Q: What does DFT-LDA give for a free-standing 2D crystal of AuBr (P4_2/ncm) (1-layer-thick film)?
A: The CBM depth below vacuum is 3.62 eV.